First-principles data

Compound, Symmetry, Case, Theory, IPA optical dielectric constant
CaHfPt₂Sb₂, P4̄m2, "gap: HSE06, wavelength: 589, thickness: 500", r2SCAN with independent particles and HSE06's gap, 15.44
PdGeF₈, C2, "gap: HSE06, wavelength: 589, thickness: 500", r2SCAN with independent particles and HSE06's gap, 2.96